1. CaPbSn2Te4 (Imma, no. 74), Imma order with 62% unlike pairs: DFT-HSE06 density 6.236 g/cm³, mean distance to the nearest neighbour 3.210 Å, lattice constant a 9.070 Å, lattice constant b 12.85 Å, lattice constant c 9.095 Å
2. Al3Rh (P6_3/mmc, no. 194): PBEsol+DMFT largest lasting moment of a d shell in the paramagnet 0.003 μB, largest instantaneous moment of a d shell 1.107 μB, mass enhancement of the quasiparticles 1.016
3. Mo5Ti2 (C2/m, no. 12): DFT-PBEsol density of states within about 0.2 eV of the Fermi level 0.736 states/eV per atom
4. CdMgO4Zn2 (Pm, no. 6), +2% biaxial strain in the (010) plane, other dimensions held: DFT-PBEsol mean distance to the nearest neighbour 2.014 Å, shortest distance from Mg to its first shell of neighbours 1.954 Å, longest distance from Mg to its first shell of neighbours 2.034 Å